First-principles data

Pb₃Sn₂Se₅, (010)-oriented film, about 9 Å thick ({100} on the underlying cubic axes), with Mg for the outermost Sn | HSE06 hybrid DFT | calculated smallest direct gap: 0.896 eV
PdAu4Al (Amm2) | GGA-PBEsol | mean density of states in a window of roughly ±0.4 eV centred on E_F: 0.334 states/eV per atom
LaHfP₂ (R3̄m, rhombohedral), neutral Hf_La center, 28-atom cell | r2SCAN meta-GGA | average outward displacement of the defect's nearest neighbors: -0.157 Å | greatest distance moved by any host atom: 0.161 Å
Ta2NbMoC3 (R3m), Zr substituting for Ta (3-fold site), 1 in 8 | r2SCAN meta-GGA | a: 3.111 Å | unit cell dimension c: 30.57 Å | mean distance between the dopant and its 3 nearest neighbours: 2.237 Å | per-atom volume change ΔV/V_0: 1.099 %
MgAl₂O₄ (magnesium aluminate) (R3m, rhombohedral) | r2SCAN meta-GGA | average high-frequency dielectric constant: 2.951 | orientationally averaged refractive index in the long-wavelength limit: 1.718 | birefringence (n_e − n_o): -0.004; vs observed: MgAl2O4 (Fd-3m): electronic permittivity = 2.96 (square of refractive index); MgAl2O4 (spinel, Fd-3m): refractive index = 1.718 (at 589 nm)
Pb₅Sn₃S₈ (Pmm2, orthorhombic), neutral Sn_Pb center (site 1 of 4), 32-atom cell, from the pure elements | PET-OMAD-S (machine-learned potential) | energy of formation: 0.2 eV
Mn10Ge3Si3 (P-62m), neutral Mn vacancy (next to 3 Ge, 2 Mn and 3 Si), 32-atom cell, from the pure elements | GGA-PBEsol | energy of formation: 0.9 eV
NaLiH2Se2 (Pnn2) | DFT-LDA | effective mass of electrons: 0.35 m_e
Rb₂Sb₂SSe₃ (P1, triclinic), As_Se center (site 1 of 3), 1 in 12 | r²SCAN+rVV10 (remark: doubtful: it includes the strain energy of another functional's geometry) | substitutional energy: 1.9 eV
Y4CoAg (C2/c) | MACE-MPA-0 (machine-learned potential) | lowest ω_opt(Γ) (< 0 if imaginary): 37.62 cm-1
Sn₂Ge₅C (Pm, monoclinic) | r2SCAN meta-GGA | mean density of states in a window of roughly ±0.4 eV centred on E_F: 0.140 states/eV per atom
Fr₄Mg₂Se₃S (Cm, monoclinic) | PET-MAD-S 1.6 (machine-learned potential) | average volume per atom: 38 Å³/atom